## silver barium sulfide (Ag2BaS2) in P-3m1, No. 164
DFT-HSE06 results
computed minimum vertical gap between the valence and conduction bands: 2.00 eV

## calcium cobalt iron oxide (Ca3Co3Fe2O12) in Ia-3d, No. 230
r2SCAN+U results
crystallographic density Dx: 4.26 g/cm^3
energy relative to competing phases: 32 meV/atom